We ran hybrid DFT (HSE06) on As incorporated on the Ge sublattice (9-fold site) in Y$_5$Ge$_3$ in Fmmm (1 in 12) and found that its substitution energy is -0.89 eV.

We ran PET-MAD-S 1.6+D3(BJ) (machine-learned potential) on Ag incorporated on the Cd sublattice in RaCd$_2$Sb$_2$ in P$\bar{3}$m1 (1 in 12) and found that its substitution energy is 0.60 eV.

We ran hybrid DFT (HSE06) on Ru substituting for Zr in AlB2-type ZrB2 in P6/mmm (1 in 8) and found that its substitution energy is 4.31 eV.

When I incorporated on the Te sublattice (site 3 of 6) in BiInSb$_2$Te$_6$ in Cm (1 in 18) is calculated with SevenNet-l3i5+D3(BJ) (machine-learned potential), the substitution energy is -0.55 eV.